Computed values

Within r2SCAN+rVV10, the reaction [C2H3O2]* + MoCl5 → Cl* + [C2H3O2]MoCl4* at a full inhibitor layer of acetic acid (bound by AcOH + OH* → C2H3O2* + H2O; 3.9 per nm²), less one molecule per cell, on amorphous Ta2O5 with 4.7 OH per 100 Å² of surface (1.27 nm² periodic slab model) (remark: an unconfirmed saddle; one patch of a glass that a learned potential made; other bonds change too; the slab has a lower form) is found to have an atoms-in-molecules (AIM) charge of the reacting Ta atom at the transition state of 2.98 e, an atoms-in-molecules (AIM) charge of the reacting O atom at the transition state of -1.25 e, an atoms-in-molecules (AIM) charge of the reacting Mo atom at the transition state of 2.11 e and an atoms-in-molecules (AIM) charge of the reacting Cl atom at the transition state of -0.35 e.